| compound | symmetry | case | method | result |
|---|---|---|---|---|
| CoFeB | No. 46 | (001) in-plane biaxial strain of -1.6% | MACE-MPA-0 (machine-learned potential) | atomic volume 8.6 Å³ per atom |
| Al₃PAs₂ | No. 44 | - | GFN1-xTB (tight binding) | bulk modulus B 68 GPa |